Simulation summary

GGA-PBEsol gives the (100) surface of SrMgGe [Pnma] (7.8 Å film) a work function of 3.41 eV.
r²SCAN gives the (100) surface of Nb2CN [Imm2] (7.4 Å film) a work function of 4.05 eV.